Relaxed structures from a DFT study of a Ga vacancy near the interface of Si3N4 on the polar faces of Al0.25Ga0.75N

They can include metastable forms and reference structures, such as a clean host or a free molecule. Learned potentials proposed many of the starting structures, and made any amorphous part.

A periodic cell (Al20Ga54H21N146Si50, charge +1), relaxed in HSE06:
291
Lattice="11.4786 0 0 -0.4415 11.4701 0 -0.3003 -0.2072 23.7841" pbc="T T T"
H 7.406 10.235 0.058
N 10.188 1.165 0.5
N 0.015 6.61 0.562
N 9.158 4.382 0.685
N 6.981 1.947 0.811
N 3.814 2.685 0.836
N 0.739 3.491 0.843
N 6.074 5 0.77
N 4.289 11.05 0.772
N 5.236 8.021 0.936
N 2.095 8.879 0.887
N 10.539 9.627 0.909
N 1.613 0.367 1.018
N 3.078 5.783 0.972
N 8.296 7.342 0.952
N 7.481 10.381 1.054
Ga 8.736 2.467 1.239
Ga 6.53 0.234 1.407
Ga 3.348 0.863 1.442
Al 0.392 1.653 1.372
Ga 5.672 3.159 1.389
Ga 10.941 4.844 1.4
Ga 7.817 5.544 1.45
Ga 1.764 7.023 1.398
Ga 10.112 7.805 1.427
Al 9.256 10.935 1.382
Ga 2.563 4.069 1.461
Al 4.745 6.242 1.451
Ga 3.881 9.305 1.499
Al 0.804 10.146 1.49
Ga 6.983 8.588 1.585
N 0.342 1.726 3.293
N 8.781 2.473 3.258
N 10.949 4.812 3.306
N 9.232 10.879 3.324
N 6.515 0.167 3.371
N 3.468 0.919 3.397
N 5.64 3.279 3.353
N 2.558 4.025 3.411
N 7.797 5.499 3.374
N 4.808 6.3 3.371
N 1.71 7.092 3.383
N 10.027 7.769 3.419
N 3.868 9.3 3.43
N 0.789 10.026 3.424
N 6.929 8.573 3.499
Ga 1.66 0.413 3.93
Ga 6.984 1.981 3.911
Ga 9.197 4.255 3.931
Al 3.02 5.804 3.916
Ga 10.09 1.216 3.954
Ga 3.882 2.724 3.984
Ga 0.786 3.498 3.971
Al 6.057 5.013 3.96
Al 5.178 8.047 4.006
Al 2.115 8.818 4.02
Ga 10.493 9.534 4.027
Ga 7.434 10.403 3.972
Ga 4.329 11.116 4.032
Ga -0.046 6.555 4.087
Ga 8.252 7.261 4.139
N 6.098 5.01 5.845
N 3.034 5.817 5.846
N 1.675 0.409 5.917
N 10.095 1.212 5.913
N 6.991 1.928 5.894
N 3.888 2.726 5.93
N 0.774 3.482 5.929
N 9.245 4.311 5.885
N 0.09 6.432 5.946
N 5.166 8.108 5.887
N 2.163 8.836 5.924
N 7.426 10.407 5.932
N 4.364 11.112 5.989
N 10.504 9.507 6.187
Ga 7.868 5.631 6.378
Ga 6.954 8.582 6.442
Al 6.534 0.194 6.528
Ga 8.746 2.521 6.498
Ga 5.667 3.236 6.516
Ga 2.561 4.04 6.501
Al 11.003 4.803 6.484
Ga 4.779 6.289 6.494
Al 1.72 7.05 6.459
Al 3.893 9.353 6.526
Ga 3.451 0.952 6.562
Ga 0.393 1.713 6.572
Ga 0.904 10.123 6.642
Ga 9.129 10.989 6.616
N 9.945 8.434 6.83
N 10.029 8.296 8.104
N 7.862 5.607 8.342
N 6.548 0.226 8.431
N 8.757 2.538 8.441
N 11.001 4.779 8.403
N 1.775 7.123 8.371
N 6.961 8.641 8.393
N 3.943 9.342 8.417
N 3.452 1.026 8.528
N 0.432 1.703 8.547
N 5.654 3.303 8.477
N 2.626 4.02 8.476
N 4.853 6.327 8.458
N 9.201 10.992 8.533
N 0.922 10.236 8.582
Ga 8.303 7.383 8.926
Ga 9.199 4.341 8.991
Al 6.136 5.053 9.012
Ga 0.134 6.47 8.989
Al 5.236 8.098 9.011
Ga 10.09 1.31 9.13
Ga 6.988 2.014 9.085
Al 3.926 2.781 9.097
Ga 0.877 3.505 9.134
Ga 3.075 5.811 9.083
Ga 2.198 8.872 9.143
Ga 7.424 10.428 9.091
Ga 4.325 11.149 9.068
Al 1.769 0.503 9.204
Ga 10.629 9.885 9.229
N 8.403 7.425 10.828
N 9.206 4.341 10.915
N 6.164 5.031 10.909
N -0.015 6.685 10.871
N 5.239 8.102 10.896
N 3.926 2.795 10.998
N 2.983 5.863 11.025
N 7.444 10.428 11.043
N 4.28 11.066 11.006
N 1.712 0.488 11.117
N 10.081 1.329 11.062
N 7.052 1.999 11.052
N 0.833 3.526 11.124
N 2.205 8.828 11.092
N 10.581 9.8 11.202
Ga 10.971 4.888 11.504
Ga 7.893 5.657 11.544
Ga 4.81 6.286 11.546
Ga 7.009 8.61 11.54
Ga 6.478 0.189 11.596
Al 8.792 2.61 11.569
Ga 5.694 3.26 11.626
Ga 10.122 7.945 11.584
Al 3.959 9.282 11.609
Ga 3.507 0.999 11.718
Al 0.366 1.738 11.665
Al 1.691 7.097 11.664
Ga 2.623 4.08 11.786
Ga 9.129 11.068 11.776
Ga 0.983 10.15 11.893
H 0.236 1.524 13.235
H 3.748 1.154 13.298
N 6.107 0.035 13.422
N 8.951 2.969 13.368
N 10.812 5.222 13.422
N 5.029 6.108 13.44
N 6.991 8.278 13.418
N 8.103 5.796 13.452
N 1.391 7.174 13.525
N 10.002 7.834 13.467
N 4.07 8.697 13.545
N 5.584 3.158 13.722
N 2.957 4.299 13.655
N 9.031 0.021 13.798
H -0.003 4.555 13.849
N 1.581 9.847 13.816
H 6.551 3.41 13.95
Si 9.165 4.588 13.909
H 4.278 9.624 13.949
Si 8.406 7.431 13.993
Si 5.5 7.62 14.03
Si -0.209 6.858 14.107
Si 4.557 4.664 14.215
H 0.455 2.663 14.299
Si 2.391 8.357 14.308
H 9.329 11.005 14.359
Si 5.61 1.365 14.451
Si 6.964 11.213 14.491
Si 8.848 1.752 14.559
N 0.556 3.415 14.989
N 7.271 1.409 15.14
Si 2.177 3.92 15.121
Si 0.899 10.614 15.116
N 1.526 0.816 15.378
N 10.673 10.662 15.527
N 9.215 4.343 15.572
N 3.371 2.755 15.697
N 5.693 7.668 15.739
N 8.466 7.868 15.697
N 4.663 0.485 15.762
N 10.108 1.856 15.753
N 6.592 10.192 15.781
N 4.698 4.847 15.945
N -0.39 6.799 15.854
Si 10.622 3.477 16.013
N 2.81 8.052 15.991
Si -0.098 0.818 16.138
Si 3.025 1.195 16.14
H 9.041 5.12 16.194
N 1.941 5.266 16.249
Si 7.037 8.602 16.288
Si 9.801 7.588 16.746
Si 4.374 7.936 16.737
N 1.278 10.021 16.745
Si 4.53 3.354 16.842
Si 5.267 10.876 16.774
H 6.413 2.069 16.934
Si 0.485 5.759 17.005
Si 3.433 5.404 17.056
Si -0.373 10.204 17.15
Si 2.506 9.163 17.445
N 4.238 9.582 17.365
N 11.061 4.223 17.461
N 5.68 2.367 17.581
H 6.802 6.054 17.693
N 2.586 1.369 17.782
N 10.29 8.919 17.785
N -0.152 0.32 17.856
N 9.393 6.434 17.935
N 4.048 6.713 17.946
N 6.833 0.127 18.032
N 7.075 8.774 18.001
N 3.487 4.014 18.057
H 2.035 0.629 18.187
N 0.591 6.752 18.438
H 8.724 2.149 18.558
Si 7.923 5.996 18.647
Si 7.357 10.367 18.733
Si 2.669 2.738 18.799
Si 10.054 3.893 18.902
Si 5.889 1.285 19.013
N 9.647 2.213 18.974
N 8.347 4.433 19.198
Si 10.556 6.515 19.228
N 2.103 8.844 19.179
Si 10.356 0.686 19.276
N 8.968 10.675 19.35
Si 10.096 9.297 19.487
Si 6.492 8.126 19.566
Si 4.263 6.282 19.672
N 4.971 -0.069 19.81
N 1.298 3.032 19.833
Si 1.59 7.266 19.79
N 10.923 4.98 19.931
N 3.815 2.289 19.973
N 5.41 4.906 20.034
N 2.551 5.864 20.126
N 7.487 6.86 20.098
N 4.885 7.927 20.116
N 6.391 2.486 20.226
N 9.879 7.774 20.171
N 6.633 9.752 20.171
Si 7.095 4.058 20.294
N 2.129 0.318 20.351
N -0.035 9.885 20.432
Si 1.708 10.061 20.418
Si 1.114 4.659 20.477
Si 4.887 3.364 20.617
Si 3.762 0.727 20.652
Si 4.772 9.736 20.651
Si 1.119 1.594 20.905
N 10.979 0.928 20.999
H -0.393 10.694 20.953
Si 8.676 7.368 21.326
N 0.677 7.353 21.407
H 0.131 8.212 21.356
N 3.126 9.881 21.514
Si 7.242 10.081 21.776
N 8.362 0.261 22.031
N 7.333 4.317 22.037
N 0.753 4.816 22.193
N 9.528 6.018 22.221
N 8.179 8.731 22.192
H 7.557 0.817 22.336
N 4.053 0.926 22.333
N 4.494 3.629 22.274
N 5.516 10.137 22.256
Si 9.801 1.232 22.382
N 1.653 2.278 22.401
N 10.093 3.011 22.398
H 5.445 6.128 22.408
Si -0.188 6.228 22.507
Si 8.942 4.389 22.695
Si 5.748 4.736 22.796
Si 4.035 10.811 22.802
Si 3.407 2.395 22.897
Si 0.353 3.33 22.902
H 1.835 8.683 23.649
H 7.968 7.31 23.727
H 4.983 7.878 23.702
H 10.188 9.382 23.671

A periodic cell (Al20Ga54H21N146Si50, net moment 3 μB), relaxed in HSE06:
291
Lattice="11.4786 0 0 -0.4415 11.4701 0 -0.3003 -0.2072 23.7841" pbc="T T T"
H 7.268 10.33 0.012
N 10.198 1.201 0.468
N 0.041 6.63 0.53
N 9.175 4.406 0.672
N 6.99 1.98 0.799
N 3.831 2.715 0.83
N 0.751 3.521 0.833
N 6.088 5.025 0.76
N 2.124 8.897 0.836
N 10.562 9.679 0.822
N 4.304 11.075 0.768
N 1.636 0.416 0.949
N 8.307 7.371 0.916
N 5.241 8.04 0.908
N 3.098 5.804 0.956
N 7.465 10.423 0.996
Ga 8.743 2.497 1.241
Ga 10.146 7.851 1.328
Al 9.247 10.969 1.304
Ga 6.535 0.276 1.423
Ga 3.361 0.893 1.433
Al 0.405 1.678 1.355
Ga 5.685 3.191 1.395
Ga 10.953 4.872 1.396
Ga 7.833 5.568 1.432
Ga 1.787 7.049 1.381
Al 0.842 10.188 1.411
Ga 2.577 4.096 1.459
Al 4.76 6.266 1.452
Ga 6.984 8.632 1.53
Ga 3.898 9.327 1.492
N 9.222 10.933 3.222
N 0.356 1.751 3.272
N 8.79 2.509 3.25
N 10.96 4.845 3.302
N 10.107 7.835 3.294
N 0.864 10.071 3.317
N 6.524 0.204 3.371
N 3.49 0.952 3.381
N 5.659 3.319 3.354
N 2.571 4.054 3.405
N 7.828 5.54 3.354
N 4.828 6.327 3.372
N 1.731 7.113 3.365
N 6.949 8.615 3.439
N 3.898 9.32 3.417
Ga 1.684 0.44 3.915
Ga 10.097 1.235 3.937
Ga 6.996 2.013 3.924
Ga 9.208 4.282 3.944
Al 3.036 5.831 3.925
Ga 8.345 7.341 3.936
Ga 10.545 9.632 3.891
Ga 3.898 2.755 3.986
Ga 0.796 3.523 3.97
Al 6.09 5.054 3.97
Al 5.217 8.076 4.008
Al 2.137 8.846 3.993
Ga 7.452 10.433 3.959
Ga 4.341 11.141 4.033
Ga -0.036 6.605 4.052
N 8.104 7.295 5.843
N 10.58 9.854 5.818
N 1.697 0.445 5.893
N 10.092 1.22 5.894
N 6.985 1.956 5.9
N 3.89 2.745 5.929
N 0.773 3.513 5.923
N 9.254 4.281 5.896
N 6.106 5.027 5.858
N 3.022 5.838 5.851
N 0.057 6.465 5.929
N 5.182 8.13 5.891
N 2.171 8.846 5.896
N 7.411 10.462 5.919
N 4.365 11.127 5.986
Al 6.537 0.219 6.531
Ga 8.76 2.494 6.511
Ga 5.659 3.249 6.53
Ga 2.56 4.053 6.513
Al 10.99 4.81 6.516
Ga 7.878 5.5 6.508
Ga 4.78 6.313 6.513
Al 1.705 7.081 6.483
Ga 6.938 8.684 6.523
Al 3.888 9.363 6.523
Ga 3.452 0.963 6.562
Ga 0.386 1.722 6.556
Ga 0.867 10.123 6.569
Ga 9.171 10.93 6.571
N 6.537 0.215 8.438
N 10.993 4.773 8.421
N 7.828 5.541 8.434
N 1.746 7.096 8.382
N 3.921 9.33 8.415
N 3.426 0.999 8.526
N 0.417 1.69 8.531
N 8.755 2.5 8.455
N 5.631 3.28 8.49
N 2.613 4.004 8.48
N 4.836 6.314 8.476
N 6.935 8.637 8.454
N 0.853 10.189 8.531
N 9.205 10.919 8.509
N 10.102 7.918 8.689
Ga 9.207 4.305 9.032
Ga -0.011 6.578 8.979
Ga 8.275 7.349 8.992
Al 5.213 8.088 9.033
Ga 10.087 1.244 9.115
Ga 6.98 1.999 9.093
Al 3.897 2.757 9.101
Ga 0.848 3.508 9.127
Al 6.104 5.026 9.053
Ga 3.029 5.809 9.086
Ga 2.157 8.849 9.119
Ga 7.423 10.414 9.103
Ga 4.311 11.132 9.066
Al 1.725 0.455 9.172
Ga 10.573 9.743 9.222
N 6.13 4.999 10.945
N -0.012 6.639 10.931
N 8.341 7.38 10.912
N 5.212 8.084 10.919
N 3.905 2.764 11.002
N 9.197 4.311 10.954
N 2.968 5.84 11.036
N 4.267 11.046 11.008
N 1.691 0.452 11.094
N 10.068 1.296 11.057
N 7.039 1.98 11.064
N 0.823 3.494 11.127
N 2.18 8.807 11.084
N 7.432 10.412 11.06
N 10.561 9.768 11.232
Ga 10.972 4.866 11.517
Ga 6.464 0.169 11.598
Al 0.356 1.708 11.649
Al 8.787 2.579 11.58
Ga 5.67 3.228 11.63
Ga 7.864 5.616 11.578
Ga 4.784 6.269 11.559
Ga 10.104 7.898 11.591
Ga 6.983 8.595 11.565
Al 3.928 9.264 11.606
Ga 3.479 0.968 11.707
Al 1.67 7.07 11.67
Ga 2.606 4.057 11.781
Ga 9.13 11.034 11.774
Ga 0.95 10.12 11.879
H 0.237 1.504 13.226
H 3.714 1.122 13.289
N 6.098 0.026 13.43
N 8.943 2.945 13.384
N 10.8 5.198 13.447
N 6.978 8.271 13.448
N 8.08 5.766 13.491
N 5.012 6.1 13.455
N 1.389 7.156 13.544
N 9.988 7.808 13.486
N 4.056 8.685 13.556
N 5.573 3.138 13.734
N 2.951 4.278 13.658
N 9.022 0.006 13.813
N 1.576 9.832 13.819
H 6.543 3.393 13.947
H -0.014 4.533 13.869
Si 9.157 4.565 13.925
Si 8.395 7.408 14.004
Si 5.487 7.61 14.042
H 4.262 9.616 13.95
Si -0.217 6.838 14.11
Si 4.55 4.651 14.217
H 0.453 2.649 14.305
Si 2.381 8.344 14.314
H 9.319 10.985 14.367
Si 5.611 1.355 14.459
Si 6.957 11.198 14.493
Si 8.844 1.73 14.571
N 0.557 3.39 15.006
Si 2.176 3.907 15.124
Si 0.901 10.606 15.113
N 7.265 1.392 15.155
N 1.53 0.807 15.381
N 10.676 10.655 15.531
N 9.209 4.319 15.592
N 3.371 2.746 15.707
N 8.462 7.856 15.71
N 4.662 0.477 15.772
N 10.104 1.841 15.767
N 5.687 7.657 15.752
N 6.587 10.182 15.788
N 4.699 4.839 15.948
N -0.389 6.79 15.862
Si 10.621 3.462 16.023
N 2.806 8.047 16.005
Si -0.093 0.811 16.137
Si 3.027 1.185 16.144
H 9.044 5.108 16.201
N 1.944 5.256 16.251
Si 7.033 8.591 16.289
Si 9.804 7.583 16.745
Si 4.371 7.933 16.745
N 1.283 10.023 16.749
Si 4.532 3.349 16.843
Si 5.268 10.87 16.778
H 6.414 2.062 16.928
Si 0.489 5.754 17.003
Si 3.436 5.399 17.055
Si -0.367 10.201 17.15
Si 2.508 9.162 17.446
N 4.24 9.579 17.375
N 11.067 4.217 17.465
N 5.687 2.365 17.58
H 6.811 6.054 17.694
N 2.591 1.362 17.788
N 10.296 8.917 17.786
N -0.144 0.317 17.859
N 9.401 6.433 17.94
N 6.84 0.125 18.032
N 4.05 6.707 17.95
N 7.079 8.772 18.004
N 3.493 4.011 18.06
H 2.032 0.626 18.191
N 0.602 6.751 18.436
H 8.74 2.148 18.536
Si 7.931 5.996 18.648
Si 7.365 10.365 18.729
Si 2.674 2.735 18.797
Si 10.062 3.894 18.904
Si 5.9 1.286 19.01
N 9.652 2.213 18.976
N 8.356 4.433 19.198
Si 10.568 6.517 19.225
N 2.109 8.847 19.183
Si 10.364 0.688 19.275
N 8.975 10.676 19.35
Si 10.106 9.3 19.485
Si 6.5 8.128 19.567
Si 4.271 6.282 19.671
N 4.979 -0.062 19.81
N 1.302 3.034 19.825
Si 1.601 7.268 19.785
N 10.933 4.982 19.929
N 3.818 2.296 19.976
N 5.422 4.909 20.026
N 2.561 5.864 20.124
N 7.497 6.864 20.098
N 4.893 7.929 20.118
N 6.398 2.489 20.224
N 9.895 7.777 20.166
N 6.639 9.756 20.168
Si 7.104 4.059 20.293
N 2.139 0.322 20.357
N -0.027 9.892 20.434
Si 1.719 10.066 20.421
Si 1.126 4.661 20.467
Si 4.895 3.371 20.612
Si 3.771 0.735 20.653
Si 4.784 9.744 20.65
Si 1.128 1.602 20.904
N 10.99 0.936 20.996
H -0.384 10.704 20.95
Si 8.691 7.374 21.317
H 0.147 8.222 21.346
N 0.694 7.363 21.396
N 3.141 9.892 21.516
Si 7.263 10.091 21.766
N 8.375 0.276 22.016
N 7.346 4.325 22.031
N 0.772 4.829 22.18
N 9.544 6.029 22.209
N 8.199 8.742 22.173
H 7.569 0.825 22.331
N 4.067 0.942 22.33
N 4.506 3.645 22.266
N 5.531 10.151 22.252
Si 9.812 1.255 22.374
N 1.667 2.298 22.392
N 10.108 3.034 22.378
H 5.465 6.14 22.391
Si -0.168 6.238 22.492
Si 8.957 4.404 22.685
Si 5.761 4.75 22.79
Si 4.051 10.83 22.803
Si 3.42 2.413 22.894
Si 0.368 3.349 22.895
H 1.896 8.672 23.601
H 10.213 9.449 23.584
H 7.958 7.328 23.691
H 4.965 7.88 23.673

A periodic cell (Al20Ga54H21N146Si50, net moment 1 μB), relaxed in HSE06:
291
Lattice="11.4786 0 0 -0.4415 11.4701 0 -0.3003 -0.2072 23.7841" pbc="T T T"
H 7.266 10.3 0.014
N 10.198 1.2 0.467
N 0.041 6.628 0.53
N 9.172 4.407 0.672
N 6.991 1.978 0.797
N 3.833 2.713 0.829
N 0.753 3.518 0.831
N 6.093 5.025 0.763
N 2.129 8.898 0.833
N 10.563 9.678 0.822
N 4.305 11.075 0.768
N 8.308 7.37 0.915
N 5.248 8.039 0.914
N 1.637 0.415 0.951
N 3.106 5.801 0.959
N 7.466 10.415 0.995
Ga 8.741 2.497 1.242
Ga 10.138 7.852 1.329
Al 9.245 10.967 1.303
Ga 6.539 0.271 1.421
Ga 3.364 0.892 1.432
Al 0.404 1.674 1.352
Ga 5.689 3.191 1.396
Ga 10.95 4.864 1.384
Ga 7.837 5.574 1.448
Ga 1.795 7.049 1.361
Al 0.843 10.186 1.409
Ga 2.58 4.092 1.455
Al 4.769 6.266 1.455
Ga 3.906 9.326 1.493
Ga 6.993 8.625 1.552
N 9.22 10.934 3.22
N 0.355 1.747 3.271
N 8.79 2.51 3.25
N 10.962 4.837 3.295
N 10.103 7.835 3.296
N 0.864 10.07 3.317
N 6.524 0.203 3.368
N 3.49 0.952 3.381
N 5.66 3.319 3.354
N 2.572 4.051 3.403
N 7.831 5.544 3.363
N 4.831 6.326 3.374
N 1.739 7.112 3.357
N 3.898 9.319 3.418
N 6.951 8.615 3.45
Ga 1.685 0.438 3.91
Ga 10.092 1.234 3.937
Ga 6.995 2.01 3.925
Ga 9.198 4.285 3.946
Al 3.047 5.826 3.912
Ga 10.539 9.634 3.886
Ga 3.904 2.752 3.986
Ga 0.8 3.514 3.958
Al 6.097 5.054 3.979
Ga -0.037 6.608 3.953
Al 5.223 8.077 4.019
Al 2.142 8.851 3.987
Ga 7.448 10.428 3.968
Ga 4.344 11.14 4.03
Ga 8.335 7.341 4.051
N 3.017 5.83 5.844
N 10.584 9.869 5.814
N 1.696 0.448 5.891
N 10.086 1.225 5.895
N 6.979 1.949 5.9
N 3.89 2.742 5.929
N 0.779 3.514 5.917
N 9.244 4.285 5.898
N 6.103 5.019 5.862
N 0.167 6.365 5.863
N 8.27 7.343 5.925
N 5.173 8.132 5.896
N 2.168 8.851 5.898
N 7.405 10.454 5.921
N 4.362 11.129 5.984
Al 6.538 0.208 6.531
Ga 8.744 2.497 6.509
Ga 5.665 3.254 6.53
Ga 2.569 4.043 6.517
Al 10.96 4.73 6.535
Ga 7.886 5.591 6.487
Ga 4.8 6.316 6.507
Al 1.791 7.104 6.508
Ga 6.999 8.616 6.493
Al 3.903 9.366 6.524
Ga 3.454 0.963 6.562
Ga 0.38 1.713 6.555
Ga 0.869 10.135 6.576
Ga 9.157 10.926 6.565
N 6.533 0.215 8.439
N 10.987 4.777 8.42
N 7.82 5.54 8.434
N 1.74 7.099 8.384
N 3.914 9.331 8.417
N 3.422 1 8.527
N 0.413 1.693 8.53
N 8.751 2.501 8.455
N 5.626 3.278 8.492
N 2.608 4.005 8.481
N 4.828 6.313 8.474
N 6.929 8.635 8.45
N 0.851 10.192 8.534
N 9.203 10.918 8.507
N 10.108 7.917 8.707
Ga 9.186 4.31 9.03
Al 6.104 5.026 9.047
Ga -0.009 6.573 9.005
Ga 8.272 7.351 8.971
Al 5.216 8.09 9.026
Ga 10.08 1.243 9.113
Ga 6.975 1.997 9.092
Al 3.897 2.756 9.103
Ga 0.846 3.505 9.132
Ga 3.034 5.806 9.091
Ga 2.158 8.859 9.127
Ga 7.416 10.404 9.093
Ga 4.309 11.133 9.067
Al 1.722 0.459 9.174
Ga 10.568 9.749 9.229
N 6.126 4.999 10.944
N -0.015 6.637 10.94
N 8.34 7.381 10.906
N 5.207 8.084 10.916
N 3.9 2.765 11.003
N 9.194 4.311 10.953
N 2.964 5.84 11.037
N 4.263 11.047 11.008
N 1.687 0.453 11.095
N 10.065 1.297 11.056
N 7.035 1.98 11.064
N 0.819 3.495 11.127
N 2.176 8.808 11.087
N 7.429 10.412 11.056
N 10.558 9.77 11.236
Ga 10.966 4.862 11.523
Ga 6.463 0.168 11.596
Al 0.351 1.707 11.65
Al 8.782 2.579 11.579
Ga 5.667 3.229 11.629
Ga 7.86 5.62 11.573
Ga 4.783 6.27 11.557
Ga 10.094 7.901 11.592
Ga 6.981 8.594 11.558
Al 3.927 9.264 11.607
Ga 3.476 0.968 11.709
Al 1.67 7.071 11.677
Ga 2.603 4.057 11.783
Ga 9.123 11.035 11.773
Ga 0.946 10.122 11.884
H 0.233 1.506 13.228
H 3.708 1.122 13.291
N 6.095 0.028 13.429
N 8.941 2.946 13.384
N 10.796 5.199 13.449
N 6.974 8.272 13.445
N 8.076 5.768 13.489
N 5.007 6.102 13.455
N 1.386 7.158 13.546
N 9.985 7.81 13.487
N 4.053 8.687 13.556
N 5.569 3.14 13.734
N 2.947 4.28 13.659
N 9.019 0.007 13.812
N 1.573 9.834 13.82
H 6.539 3.395 13.947
H -0.018 4.534 13.873
Si 9.151 4.566 13.925
H 4.26 9.618 13.95
Si 8.39 7.409 14.002
Si 5.485 7.612 14.04
Si -0.221 6.84 14.111
Si 4.547 4.652 14.216
H 0.451 2.65 14.306
Si 2.379 8.346 14.316
H 9.316 10.986 14.366
Si 5.608 1.357 14.458
Si 6.953 11.199 14.492
Si 8.841 1.73 14.571
N 0.554 3.392 15.007
Si 2.172 3.908 15.125
Si 0.898 10.608 15.115
N 7.262 1.394 15.153
N 1.528 0.809 15.381
N 10.674 10.657 15.531
N 9.204 4.32 15.592
N 3.368 2.748 15.707
N 8.459 7.857 15.709
N 4.66 0.479 15.771
N 10.102 1.842 15.766
N 5.684 7.658 15.751
N 6.584 10.183 15.787
N 4.696 4.841 15.947
N -0.393 6.792 15.863
Si 10.617 3.464 16.023
N 2.804 8.049 16.005
Si -0.096 0.813 16.137
Si 3.025 1.187 16.144
H 9.038 5.108 16.202
N 1.941 5.258 16.252
Si 7.03 8.593 16.289
Si 9.8 7.585 16.745
Si 4.369 7.935 16.745
Si 4.529 3.351 16.843
N 1.28 10.024 16.75
Si 5.266 10.872 16.778
H 6.41 2.063 16.926
Si 0.485 5.755 17.004
Si 3.433 5.401 17.055
Si -0.37 10.203 17.151
Si 2.506 9.164 17.446
N 4.237 9.581 17.374
N 11.064 4.22 17.465
N 5.684 2.367 17.579
H 6.808 6.056 17.695
N 2.591 1.363 17.788
N 10.293 8.919 17.786
N -0.147 0.319 17.859
N 9.398 6.435 17.94
N 6.839 0.127 18.031
N 4.048 6.71 17.95
N 7.077 8.774 18.004
N 3.491 4.013 18.06
H 2.038 0.625 18.194
N 0.6 6.753 18.436
H 8.741 2.149 18.526
Si 7.928 5.998 18.649
Si 7.363 10.367 18.729
Si 2.672 2.737 18.797
Si 10.059 3.896 18.904
Si 5.9 1.287 19.009
N 9.649 2.215 18.975
N 8.353 4.435 19.198
Si 10.566 6.519 19.225
N 2.107 8.848 19.183
Si 10.362 0.69 19.275
N 8.973 10.678 19.35
Si 10.104 9.302 19.486
Si 6.498 8.13 19.567
Si 4.27 6.285 19.67
N 4.977 -0.059 19.809
N 1.298 3.035 19.823
Si 1.599 7.269 19.784
N 10.931 4.984 19.929
N 3.813 2.3 19.979
N 5.419 4.912 20.025
N 2.559 5.866 20.123
N 7.495 6.866 20.098
N 4.892 7.931 20.117
N 6.394 2.491 20.222
N 9.893 7.779 20.167
N 6.637 9.759 20.168
Si 7.102 4.061 20.292
N 2.137 0.323 20.356
N -0.029 9.894 20.434
Si 1.717 10.067 20.421
Si 1.124 4.663 20.466
Si 4.892 3.373 20.612
Si 4.782 9.746 20.65
Si 3.769 0.737 20.653
Si 1.127 1.603 20.903
H -0.386 10.707 20.948
N 10.988 0.938 20.995
Si 8.69 7.377 21.317
H 0.146 8.223 21.346
N 0.692 7.364 21.396
N 3.139 9.893 21.515
Si 7.261 10.095 21.767
N 8.373 0.28 22.017
N 7.345 4.326 22.03
N 0.771 4.829 22.18
N 9.542 6.031 22.209
N 8.2 8.746 22.171
H 7.569 0.826 22.344
N 4.066 0.942 22.33
N 4.507 3.646 22.267
N 5.529 10.152 22.251
Si 9.81 1.256 22.374
N 1.667 2.298 22.391
N 10.108 3.035 22.378
H 5.463 6.139 22.39
Si -0.171 6.239 22.49
Si 8.955 4.405 22.685
Si 5.763 4.75 22.794
Si 4.05 10.83 22.803
Si 3.421 2.413 22.893
Si 0.367 3.348 22.892
H 1.902 8.681 23.598
H 10.213 9.447 23.584
H 7.952 7.325 23.691
H 4.98 7.882 23.679
